Computed values

fluorinated α-Al<sub>2</sub>O<sub>3</sub>(0001) with 10.2×10¹⁴ F/cm², reaction Al(acac)3* → Al vacancy + Al(acac)3(g) at a top Al atom (originally bonded to 3 F and 3 O), reconstructed surface, 1.37 nm² cell by HSE06-D3(BJ)//r2SCAN+rVV10 (remark: not checked against measurements; a state may be metastable; crowded by its periodic images; the starting site has a lower form; the surface has many rebuilt forms, and lower ones may exist) => desorption energy of the etch product 5.55 eV
AlF<sub>3</sub>/α-AlF<sub>3</sub>(01-12) with one AlF<sub>3</sub> unit added, reaction Al(TMEDA)* + 3 F* → AlF3(TMEDA)(g) (TMEDA = tetramethylethylenediamine) at the added Al atom (originally bonded to 5 F), in-plane supercell area: 1.92 nm2 by rev-vdW-DF2//r2SCAN+rVV10 (remark: not checked against measurements) => desorption energy of the etch product 3.45 eV